Calculations on the CoSi2/Al0.67Sc0.33N/CoSi2 stack in short circuit ((0001)-oriented wurtzite film, Si-terminated (111) electrodes) (8 cation planes thick, ordered alloy with zigzag chains of the rarer cation, fluorite-type CoSi2 strained to fit the film, abrupt single-domain model, polarized from bottom to top, with one N moved from the film's outermost layer into the electrode at the top interface, one per 83 Å², neutral cell) with LDA on r2SCAN+rVV10 geometries (remark: not checked against measurements; an electrode reconstructed) yield a film-to-electrode N transfer energy ΔE of 4.17 eV. Calculations on a short-circuited IrAl(110)/wurtzite AlN(0001)/IrAl(110) capacitor (8 cation planes thick, CsCl-type IrAl strained to fit the film, abrupt single-domain model, polarized from bottom to top, with one N moved from the film's outermost layer into the electrode at the top interface, one per 83 Å², neutral cell) with PBEsol with a finer k-mesh on r2SCAN+rVV10 geometries (remark: not checked against measurements; the electrode is strained by up to 5.8%) yield a film-to-electrode N transfer energy ΔE of 4.10 eV. Calculations on a shorted capacitor of wurtzite Al0.67Sc0.33N (0001) between Si-ended NiSi2(111) electrodes (8 cation planes thick, ordered alloy with zigzag chains of the rarer cation, fluorite-type NiSi2 strained to fit the film, abrupt single-domain model, polarized from bottom to top, with one N moved from the film's outermost layer into the electrode at the bottom interface, one per 83 Å², neutral cell) with LDA on r2SCAN+rVV10 geometries (remark: not checked against measurements; an electrode reconstructed; the defect is spread over several sites) yield a film-to-electrode N transfer energy ΔE of 2.49 eV. Calculations on the IrO2/AlN/IrO2 stack in short circuit ((0001)-oriented wurtzite film, O-terminated (101) electrodes) (8 cation planes thick, rutile IrO2 strained to fit the film, single domain, polarized from bottom to top, with one N moved from the film's outermost layer into the electrode at the top interface, one per 50 Å², neutral cell) with PBEsol on r2SCAN+rVV10 geometries (remark: not checked against measurements; an electrode reconstructed; the vacancy moved or changed its form; the defect is spread over several sites) yield a film-to-electrode N transfer energy ΔE of -0.66 eV. With LDA on r2SCAN+rVV10 geometries, we obtain for a wurtzite-phase AlN(0001) layer between two tungsten (110) contacts held at the same potential (8 cation planes thick, bcc W strained to fit the film, abrupt single-domain model, polarized from bottom to top, with one N moved from the film's outermost layer into the electrode at the top interface, one per 42 Å², neutral cell) (remark: not checked against measurements) a film-to-electrode N transfer energy ΔE of 2.80 eV. With PBEsol on r2SCAN+rVV10 geometries, we obtain for a short-circuited MoSi2(110)/wurtzite AlN(0001)/MoSi2(110) capacitor (8 cation planes thick, tetragonal MoSi2 strained to fit the film, abrupt single-domain model, polarized from bottom to top, with one N moved from the film's outermost layer into the electrode at the top interface, one per 75 Å², neutral cell) (remark: not checked against measurements; an electrode reconstructed; includes the electrode's rearranging) a film-to-electrode N transfer energy ΔE of 4.27 eV. Calculations on a wurtzite-phase AlN(0001) layer between two aluminum (111) contacts held at the same potential (8 cation planes thick, fcc Al strained to fit the film, abrupt single-domain model, polarized from bottom to top, with one N moved from the film's outermost layer into the electrode at the bottom interface, one per 58 Å², neutral cell) with RPBE on r2SCAN+rVV10 geometries (remark: not checked against measurements; an electrode reconstructed) yield a film-to-electrode N transfer energy ΔE of 1.53 eV. With PBEsol on r2SCAN+rVV10 geometries, we obtain for a wurtzite-phase AlN(0001) layer between two molybdenum (110) contacts held at the same potential (8 cation planes thick, bcc Mo strained to fit the film, abrupt single-domain model, polarized from bottom to top, with one N moved from the film's outermost layer into the electrode at the bottom interface, one per 42 Å², neutral cell) (remark: not checked against measurements; includes the electrode's rearranging) a film-to-electrode N transfer energy ΔE of 2.55 eV.